Calculated properties

When Hf7Te8 (P4mm) is calculated with r2SCAN+D4, the E_exfol is 21.5 meV/Å² and the exfoliation energy without dispersion correction is 8.9 meV/Å².
We ran DFT (r2SCAN) on the (100) face of double perovskite LiSr2OsO6 and found that its work function Φ is 4.65 eV.
When the (110) surface of Co2FeSi (Cmcm) is calculated with DFT (r2SCAN), the E_surf is 2.20 J/m2.
We ran DFT (r2SCAN) on the (001) surface of Rb4La4Ta6ReSbO28 (Cm) and found that its E_surf is 0.28 J/m2.
We ran DFT (r2SCAN) on RuB (P63/mmc) and found that its formation energy is -0.18 eV atom⁻¹.
We ran r2SCAN+U+rVV10 on monoclinic SrV2F12 (P21) and found that its formation energy is -3.10 eV atom⁻¹.
We ran hybrid DFT (HSE06) on MgRe2N4 (Pbcn) and found that its calculated E_gap is 0.92 eV.
We ran DFT (r2SCAN) on M'-HoTaO4 and found that its V/N is 12.1 Å^3/atom.
When the (001) face of anticotunnite Li2O is calculated with DFT (r2SCAN), the ionization potential (IP) is 3.98 eV.
We ran r2SCAN+rVV10 on cubic ThOs4Sb12 (Im-3) and found that its V/N is 23.7 Å^3/atom.
When the (170) surface of FeAlB (Cmcm) is calculated with DFT (r2SCAN), the E_surf is 1.33 J/m2.
When monoclinic LiMgHf2B6 (P21/m) is calculated with DFT (r2SCAN), the area-averaged γ of the equilibrium crystal shape (ECS) is 1.34 J/m2, the area fraction of the dominant facet family in the Wulff shape is 60 %, the flatness of the equilibrium crystal habit is 3.82, the elongation of the Wulff shape is 1.02, the Wulff shape sphericity Ψ is 0.70 and the formation energy of a 5 nm nanoparticle is -0.543 eV atom⁻¹.